First-principles data

| Compound | Space group | System | Method | Remark | Result |
|---|---|---|---|---|---|
| Sb7Te | R-3m | (0001) surface | r²SCAN+rVV10 | - | IP 4.2 eV |
| cubic FrPaO₃ | #221 | (100) face | r²SCAN+rVV10 | - | surface energy σ 0.8 J m⁻² |
| tetragonal Co₈Ru₈InAl₁₅ | #129 | - | r2SCAN meta-GGA | - | theoretical density 7.40 g cm⁻³; cohesion energy 5.10 eV/atom; electronic density of states at the Fermi level N(EF) 0.281 per eV per atom |
| cubic Rh₂Se | #225 | - | r2SCAN meta-GGA | - | net magnetization 0.0 μB per atom |
| orthorhombic iridium(IV) sulfide | #62 | (001) face | r²SCAN+rVV10 | - | electron work function 6.0 eV |
| hexagonal Rb₂Si₄O₉ | #176 | (11-22) face | r2SCAN meta-GGA | perhaps lowered by a distortion | surface energy σ 1.4 J m⁻² |
| monoclinic CrTa₁₂O₃₃ | #5 | - | r2SCAN meta-GGA | - | net magnetization 0.0 μB per atom |
| monoclinic Y₄In₂Se₇ | #12 | - | r²SCAN+rVV10 | - | net magnetization 0.0 μB per atom |
| orthorhombic Zr₂VAl₃ | #63 | (110) face | r2SCAN meta-GGA | - | electron work function 3.9 eV |
| hexagonal Mo₁₃N₁₈ | #189 | - | r2SCAN meta-GGA | - | rigidity modulus 217 GPa; E 532 GPa |
| monoclinic mercury(I) sulfate | #13 | - | DD-RSH-CAM with spin-orbit coupling | - | offset of the lowest direct gap above the band gap calculated with DD-RSH-CAM 0.85 eV |
| orthorhombic Ag₂SnTe₂Se | #36 | (100) face | r²SCAN+rVV10 | - | surface energy σ 0.2 J m⁻² |
| rhombohedral Ga₂HfSe₂S₂ | #160 | - | the study of doping limits (r²SCAN+rVV10, against HSE06's band edges) | - | n-type Fermi-level limit below EC -1.39 eV |
| HfTi4O10 | P42/mnm | - | r2SCAN meta-GGA | - | E_form -3.4 eV/atom |
| orthorhombic Mn₆Co₅Ga | #65 | - | r2SCAN meta-GGA | - | atomic volume 12 Å3/atom |
| trigonal YPtSbO₆ | #163 | - | r2SCAN meta-GGA | - | calculated Eg 2.8 eV |